First-principles data

Ga4PN2Sb [I-4] | PBEsol | formation enthalpy: -0.19 eV/atom